DFT results

- Ti₂Rh (I4/mmm, tetragonal), +0.5% (100) biaxial strain: PET-MAD-S 1.6 (machine-learned potential) volume 15.3 Å³/atom
- V₃Mo₂ (Fmmm, orthorhombic): PET-OMat-S (machine-learned potential) volume 14.3 Å³/atom
- Zn₂Cd₄SeTe₅ (P3m1, trigonal): BEEF-vdW volume 33.7 Å³/atom
- Sc₂SbSe (R3̄m, rhombohedral): DFT-LDA volume 21.3 Å³/atom
- Mg₂SeTe (R3̄m, rhombohedral), uniaxial [11̄00] strain of +0.5%: LAK volume 23.9 Å³/atom
- InB₃N₄ (P4̄m2, tetragonal): GFN1-xTB (tight binding) volume 8.4 Å³/atom
- In₂AlP₃ (P3̄m1, trigonal): r²SCAN volume 19.2 Å³/atom
- CaMg₂NAs (P4/mmm, tetragonal): PET-OMat-S+D3(BJ) (machine-learned potential) volume 16.7 Å³/atom
- Sr₃BSbO₃ (P6₃/mmc, hexagonal): PET-OMat-S (machine-learned potential) volume 21.7 Å³/atom
- Ti₄Nb₃MoN₄ (I4mm, tetragonal): SevenNet-l3i5 (machine-learned potential) (remark: doubtful: it relaxed to a cell whose proportions differ from the given one's by over 8%) volume 12.7 Å³/atom
- Pb₂AlNbO₆ (Fm3̄m, cubic): r²SCAN volume 12.1 Å³/atom
- CaMg3Se4 (Cm): HSEsol volume 27.8 Å³/atom
- Hf₆PtAl₂ (P6̄2m, hexagonal), -3% (112̄0) biaxial strain: SevenNet-0 (machine-learned potential) volume 20.1 Å³/atom
- CdZn2SeTe2 (P3m1): TM volume 28.0 Å³/atom
- BiTlF₆ (R3̄, rhombohedral): GGA-PBEsol volume 19.4 Å³/atom
- Sr₃TiAl₂O₉ (P3̄m1, trigonal): r²SCAN volume 11.3 Å³/atom